Within DFT (PBEsol), La2PbSnS6 (P2_1/c) ([100] axis strained by -3.6%, remaining dimensions unchanged) is found to have a mean NN distance of 2.641 Å, a shortest Sn–neighbor distance in the first coordination shell of 2.472 Å and a d_max from Sn to its first coordination shell of 2.749 Å. A sheet of AlB3N2P2 (-3% biaxial strain in its plane) was studied in DFT (PBEsol), where its mean NN distance equals 1.595 Å, its thickness d from the bottommost to the topmost atom equals 3.617 Å, its shortest B–neighbor distance in the first coordination shell equals 1.395 Å and its d_max from B to its first coordination shell equals 1.641 Å. hexagonal close-packed Lu ((0001) biaxial strain, ε∥ = +3%, ε⊥ = 0) was studied in r2SCAN meta-GGA, where its mean NN distance equals 3.440 Å, its shortest Lu–neighbor distance in the first coordination shell equals 3.440 Å and its d_max from Lu to its first coordination shell equals 3.613 Å. BaSrZr2O6 (P4/mmm) (+6.75% shear strain between [100] and [001]) was studied in DFT (PBEsol), where its mean NN distance equals 2.227 Å, its shortest Sr–neighbor distance in the first coordination shell equals 2.754 Å and its d_max from Sr to its first coordination shell equals 3.048 Å. RuCoNi2Al4 (R-3m) (+1.6% biaxial strain in the (0001) plane, other dimensions held) was studied in DFT (PBE), where its mean NN distance equals 2.504 Å, its shortest Ru–neighbor distance in the first coordination shell equals 2.570 Å and its d_max from Ru to its first coordination shell equals 2.573 Å. hcp Rh (P6_3/mmc) ([11-20] axis strained by +2.4%, remaining dimensions unchanged) was studied in DFT (PBE), where its mean NN distance equals 2.705 Å, its shortest Rh–neighbor distance in the first coordination shell equals 2.705 Å and its d_max from Rh to its first coordination shell equals 2.790 Å. Within DFT (PBEsol), In5AlP3As3 (P3m1) (shear strain of +5.4% between the [11-20] and [1-100] directions) is found to have a mean NN distance of 2.527 Å, a shortest P–neighbor distance in the first coordination shell of 2.538 Å and a d_max from P to its first coordination shell of 2.574 Å. A sheet of WPt2Se6 (fixed WPt2S6 cell) was studied in DFT (PBEsol), where its mean NN distance equals 2.496 Å, its thickness d from the bottommost to the topmost atom equals 3.303 Å and its average Se-site bond length (3 nearest neighbors) equals 2.541 Å. CdMnTe2 (Cmmm) (+2% biaxial strain in the (100) plane, other dimensions held) was studied in DFT (PBE), where its mean NN distance equals 3.001 Å, its shortest Mn–neighbor distance in the first coordination shell equals 3.000 Å and its d_max from Mn to its first coordination shell equals 3.053 Å. Within DFT (PBEsol), CrAlF5 (Immm) (fixed CrGaF5 cell) is found to have a mean NN distance of 1.870 Å and an average Al-site bond length (6 nearest neighbors) of 1.861 Å. Within DFT (PBE), HfGeSi2O8 (I-4m2) ((001) biaxial strain, ε∥ = +1.6%, ε⊥ = 0) is found to have a mean NN distance of 1.725 Å, a shortest O–neighbor distance in the first coordination shell of 1.641 Å and a d_max from O to its first coordination shell of 1.661 Å. Within DFT (PBEsol), rock-salt MgS (Fm-3m) (+2% biaxial strain in the (001) plane, other dimensions held) is found to have a mean NN distance of 2.590 Å, a shortest S–neighbor distance in the first coordination shell of 2.590 Å and a d_max from S to its first coordination shell of 2.642 Å. Within r2SCAN meta-GGA, CdS (P6_3mc) (fixed CdSe cell) is found to have a mean NN distance of 2.655 Å and an average S-site bond length (4 nearest neighbors) of 2.659 Å. Within DFT (PBE), Mn2Fe2PdNi3 (Pmmm) ([010] axis strained by +1.5%, remaining dimensions unchanged) is found to have a mean NN distance of 2.543 Å, a shortest Ni–neighbor distance in the first coordination shell of 2.507 Å and a d_max from Ni to its first coordination shell of 2.711 Å. Within DFT (PBEsol), YZrPt4 (F-43m) (on the lattice of ScZrPt4) is found to have a mean NN distance of 2.775 Å and an average Y-site bond length (16 nearest neighbors) of 3.113 Å. Hf2Zr2N3 (R3m) ((0001) biaxial strain, ε∥ = +1.6%, ε⊥ = 0) was studied in DFT (PBE), where its mean NN distance equals 2.284 Å, its shortest Hf–neighbor distance in the first coordination shell equals 2.259 Å and its d_max from Hf to its first coordination shell equals 2.316 Å. A sheet of TiMo2Se6 (fixed TiMo2S6 cell) was studied in DFT (PBEsol), where its mean NN distance equals 2.483 Å, its thickness d from the bottommost to the topmost atom equals 3.640 Å and its average Se-site bond length (3 nearest neighbors) equals 2.518 Å. Within DFT (PBEsol), BaSiO3 (Amm2) ((001) biaxial strain, ε∥ = +2%, ε⊥ = 0) is found to have a mean NN distance of 1.877 Å, a shortest O–neighbor distance in the first coordination shell of 1.622 Å and a d_max from O to its first coordination shell of 1.786 Å. WC-type MoC (shear strain of +1.5% between the [1-100] and [11-20] directions) was studied in DFT (PBE), where its mean NN distance equals 2.194 Å, its shortest Mo–neighbor distance in the first coordination shell equals 2.194 Å and its d_max from Mo to its first coordination shell equals 2.203 Å. SrCaTi2O6 (P4mm) (+3.6% biaxial strain in the (001) plane, other dimensions held) was studied in DFT (PBEsol), where its mean NN distance equals 2.046 Å. Within DFT (PBE), FePb2TaO6 (Fm-3m) ([001] axis strained by -3%, remaining dimensions unchanged) (remark: not the ground state) is found to have a mean NN distance of 2.142 Å, a shortest O–neighbor distance in the first coordination shell of 1.948 Å and a d_max from O to its first coordination shell of 2.043 Å. In2Al2P3As (Pmm2) (fixed In2Ga2P3As cell) was studied in DFT (PBEsol), where its mean NN distance equals 2.428 Å and its average Al-site bond length (4 nearest neighbors) equals 2.404 Å. A sheet of GeSb2Se2Te2 (-0.75% biaxial strain in its plane) was studied in DFT (PBEsol), where its mean NN distance equals 2.838 Å, its thickness d from the bottommost to the topmost atom equals 10.70 Å, its shortest Te–neighbor distance in the first coordination shell equals 2.947 Å and its d_max from Te to its first coordination shell equals 3.123 Å. MnFe3Ge8 (C222) (+2% uniaxial strain along [010], other dimensions held) was studied in DFT-LDA, where its mean NN distance equals 2.477 Å, its shortest Ge–neighbor distance in the first coordination shell equals 2.488 Å and its d_max from Ge to its first coordination shell equals 3.128 Å.